Simulation summary

Task: estimate the r²SCAN+rVV10 result for amorphous silicon barium oxide (Ba/(Si+Ba) = 0.35) (remark: a learned potential made the glass).
Answer: density 3.682 g/cm³, Young's modulus 55.1 GPa, mean coordination of the cations 5.26, mean bond length 2.227 Å and formation energy -3.13 eV/atom